Simulation summary

formula & symmetry & system & theory & remark & result \\
\hline
non-crystalline InGaZnO$_4$ formed by cooling at 270 kelvin per picosecond & - & O atom (bonded to 1 In and 2 Ga; 3.56 Å from the defect) at interstitial H (charge +1; as a hydroxyl; nearest metals Zn at 2.6 Å, Zn at 2.6 Å, Zn at 2.7 Å, In at 2.9 Å and Ga at 3.1 Å) & LAK on r2SCAN geometries & such values missed their lab check; a learned potential made the glass & electric quadrupole coupling constant C_Q of the O-17 nucleus 4.96 MHz \\
α-quartz SiO2 & P3221 & B on Si's site next to B on Si's site, charge -1, C1 symmetry, local vibrational mode: the 3rd highest of 3, shared by the defect's B and B, in a phonon gap & r2SCAN & its lab check passed, but had no case like this; may lie within the host's longitudinal optical band & harmonic frequency 884 1/cm; harmonic vibrational wavenumber after ¹¹B → ¹⁰B substitution at both B sites of the defect 905 1/cm \\